Computed values

amorphous Al$_{2}$O$_{3}$ slab bearing 7.2 OH per square nanometer of surface, band of the antisymmetric C-H stretch of CH3 bonded to Si (6 modes per cell) at the reacting site after the step O-H* + SiMe3(NMe2) → O-SiMe3* + HNMe2, 1.1 nm² supercell by r2SCAN+rVV10 (remark: one small patch, and a learned potential made the glass; the product may have lower forms) → mean length of the stretching bonds 1.095 Å, Cartesian force constant between the bond's two atoms (along the bond) 29.8 eV/Å²